[DFT (r2SCAN)] H1 S1 Y1 in P6̄m2: crystallographic density D_x = 4.45 g/cm^3, E_hull (compound itself excluded from the hull) = -81 meV/atom, cohesive energy = 4.91 eV/atom